Computed values

We ran r2SCAN+rVV10 on the reaction Zr-O + NH3 → Zr-NH2 + H-O of one molecule with one Zr-O bond in amorphous Zr2Al2O7 (at one 2.17 Å bond picked as typical, with the attacked Zr bonded to 7 O, and the leaving O to 1 Al and 2 Zr at angles of 97° and 107° to the bond, at the transition state) (remark: a learned potential made the glass; other bonds change too; the attacked bond doesn't fully break) and found that its Zr–O distance (attacked atom to leaving atom) is 2.23 Å, its interatomic distance from the attacked Zr center to the N of the reacting molecule is 2.98 Å, its N(molecule)–H(transferred) distance is 1.57 Å and its O(leaving)–H(transferred) distance is 1.04 Å.